Calculations on AlSc2Zn2 (space group Cmmm) with r2SCAN yield an atomic volume of 18.0 Å³ per atom.

With r2SCAN, we obtain for Br6Cu2Tl3 (space group I4/mmm) a rigidity modulus of 9 GPa and an elastic modulus (E) of 24 GPa.

Calculations on La4Mg (space group I4/mmm) with optB86b-vdW yield an E_f of -0.02 eV atom⁻¹.

With r2SCAN+rVV10, we obtain for Cs4IrO4 (010) (space group C2/m) an E_vac − E_VBM (semilocal DFT) of 3.36 eV and a depth of the conduction band minimum below the vacuum level in semilocal DFT of 2.36 eV.

Calculations on CdIn4Sb4Se (space group R3m) with r2SCAN+rVV10 yield an elongation of the equilibrium crystal shape of 1.03, a flatness of the equilibrium crystal habit of 1, a relative area of the most exposed facet family in the Wulff construction of 51 %, an average surface energy of the equilibrium crystal shape of 0.52 J/m2, an E_f of a 5 nm nanoparticle of -0.143 eV atom⁻¹ and a sphericity of the equilibrium crystal shape of 0.906.

Calculations on Cu on Zn's site in HgZn3O4 (space group Pmn21) with r2SCAN, against HSE06's band edges yield a donor CTL below the CB minimum of 0.41 eV and a deepest defect level measured from the nearest band edge of 0.41 eV.

With r2SCAN, we obtain for interstitial Si in YB4 (space group P4/mbm) (remark: with one B atom pushed out of its site, with the framework broken) an interstitial silicon binding energy of -3.52 eV.

With r2SCAN, we obtain for GeO6Ti2 (201) (space group P42/mnm) an E_surf of 1.01 J/m2.